Simulation summary

Formula, Symmetry, Case, Theory, Remark, Result
Ge3SiC4, P-6m2, "neutral Ge vacancy (site 1 of 2), 32-atom cell, from the pure elements", r²SCAN+D3(BJ), -, energy of formation 7.11 eV
tetragonal AgCo₅Ti₄, "P4/mmm, #123", "(101) surface plane, 11.7 Å thick film", r2SCAN meta-GGA, doubtful, electron work function 3.64 eV
cubic AlMoO₆Sr₂, "Fm3̄m, #225", "neutral aluminum on the molybdenum site, 40-site supercell", HSE06 hybrid DFT, -, density of states within about 0.4 eV of the Fermi energy 0.106 states/eV per atom; spin polarization near EF 84.76 %; net spin magnetization integrated over the cell 1 Bohr magnetons; largest on-site spin moment 0.230 Bohr magnetons
tetragonal Cu₈In, "I4/mmm, #139", "(100) surface plane, 11.6 Å thick film", HSE06 hybrid DFT, -, density of states within about 0.2 eV of the Fermi energy 0.269 states/eV per atom
tetragonal MnNa₂Se₄Si, "P4̄, #81", "neutral manganese on the sodium site (site 1 of 3), 32-site supercell", GGA-PBEsol, "doubtful: the moment doesn't fit the electron count, so bands are partly filled on this k-mesh", net spin magnetization integrated over the cell 4.378 Bohr magnetons; largest on-site spin moment 4.105 Bohr magnetons
tetragonal sodium chromate(VI), "I4̄2m, #121", "neutral vacancy on the chromium sublattice, 28-site supercell", DFT-LDA, -, net spin magnetization integrated over the cell 6 Bohr magnetons; largest on-site spin moment 0.915 Bohr magnetons
rhombohedral As₃PS₄Y₈, "R3̄m, #166", -, r2SCAN meta-GGA, -, density of states within about 0.4 eV of the Fermi energy 0.313 states/eV per atom
MoW2O8, Amm2, "Nb substituting for W (7-fold site), 1 in 6", PBEsol+DMFT, -, largest long-lived d-shell local moment in the paramagnetic state 0.182 Bohr magnetons; largest instantaneous d-shell magnetic moment 1.600 Bohr magnetons
In3Sb2, P-3m1, "(10-10) surface, 8.5 Å film", PET-OMat-S (machine-learned potential), -, E_surf 0.39 J m-2
rhombohedral C₄CrTa₄V, "R3̄m, #166", "neutral vacancy on the carbon sublattice (next to 3 Ta and 3 V), 40-site supercell", GGA-PBEsol, -, density of states within about 0.4 eV of the Fermi energy 0.506 states/eV per atom; spin polarization near EF 32.70 %; net spin magnetization integrated over the cell 4.935 Bohr magnetons; largest on-site spin moment 1.301 Bohr magnetons
hexagonal LaRhSn, "P6̄2m, #189", "(101̄0) surface plane, 6.4 Å thick film", GGA-PBEsol, -, density of states within about 0.2 eV of the Fermi energy 0.707 states/eV per atom
trigonal BGa₂P₃, "P3m1, #156", -, r²SCAN+D3(BJ)-ATM, -, ΔEf -0.29 eV per atom
tetragonal CaGe₂PtZn, "I4̄m2, #119", -, PET-OMat-S (machine-learned potential), -, lowest optical phonon frequency at Γ (imaginary shown as negative) 35.23 cm⁻¹
trigonal Co₃IrRu₃, "P3m1, #156", -, PET-OMat-S (machine-learned potential), -, G_VRH 131.7 GPa; VRH Young's modulus 334.4 GPa; elastic constant C11 448.1 GPa; elastic constant C12 155.8 GPa; elastic constant C13 133.3 GPa; elastic constant C33 438.5 GPa
ReO3-type aluminium trifluoride, -, "substitutional germanium on the aluminum site, sublattice concentration 1/16", r²SCAN+rVV10, -, substitutional energy 8.02 eV
Cu8GaAl2, P-1, "(100) surface, 10.6 Å film", GGA-PBEsol, -, electron work function 4.54 eV
tetragonal Hg₃Se₄Sn, "I4̄2m, #121", -, r2SCAN meta-GGA, -, unit-cell parameter a 6.329 Å; cell length c 12.60 Å; density ρ 6.819 g cm⁻³; mean nearest-neighbour distance 2.714 Å; minimum distance between any two atoms 2.689 Å
AlLiP₂S₆, -, "substitutional selenium on the phosphorus site in a sheet, sublattice concentration 1/8", MS0, doubtful, ionization potential (IP) 5.84 eV
V2CrMn, Fm-3m, "(110) surface, 8.1 Å film", HISS, -, electron work function 5.01 eV
monoclinic lutetium orthoniobate, "C2/m, #12", -, GGA-PBEsol, -, volume per atom 14.6 Å^3/atom
cubic AgAlScZn, "F4̄3m, #216", "(110) surface plane, 6.8 Å thick film", optPBE-vdW, doubtful: it includes the strain energy of another functional's geometry, E_surf 1.18 J m-2
tetragonal Ge₂Pd₂U, "I4/mmm, #139", "(100) surface plane, 4.1 Å thick film", DFT-LDA, not the ground state; doubtful: the result may have an error that comes from the set-up or the analysis, largest on-site spin moment 2.216 Bohr magnetons
wurtzite-derived Mg₂N₃Sb, "Cmc2₁, #36", "(100) surface plane, 5.1 Å thick film", HSE06 hybrid DFT, -, ionization potential (IP) 5.32 eV
tetragonal As₃Ca₂La₄N₂, "I4/mmm, #139", "neutral vacancy on the arsenic sublattice (8-fold site), relative to the pure elements, supercell of 33 atoms", SevenNet-0 (machine-learned potential), -, energy of formation 3.58 eV
Ce2TeSeF2, P4mm, -, GGA-PBEsol, -, net magnetization 0.33 μB per atom
orthorhombic CuPS, "Pnma, #62", "substitutional tellurium on the phosphorus site, sublattice concentration 1/8", r²SCAN+SOC, doubtful: it includes the strain energy of another functional's geometry, substitutional energy 1.55 eV
monoclinic C₃SiTa₃Ti, "Cm, #8", -, HSE12s, -, density of states within about 0.4 eV of the Fermi energy 0.262 states/eV per atom
Sc3Sn2Si3, P-62m, -, MS2, doubtful: it includes the strain energy of another functional's geometry, ΔEf -0.39 eV per atom
Sc4Mn4PbSi3, I4mm, -, MACE-MPA-0 (machine-learned potential), -, shear sound speed (polycrystalline) 2.929 km/s; elastic-constant Debye temperature TD 373.6 K
monoclinic Ag₂HgSeSiTe₃, "Cm, #8", "(010) surface plane, 13.1 Å thick film", HISS, -, calculated energy band gap 1.76 eV
monoclinic Mn₂O₇PV, "Cm, #8", -, GGA-PBEsol, -, largest on-site spin moment 3.983 Bohr magnetons
monoclinic Ni₃Pd, "C2/m, #12", "(010) surface plane, 5.2 Å thick film", GGA-PBEsol, -, electron work function 4.66 eV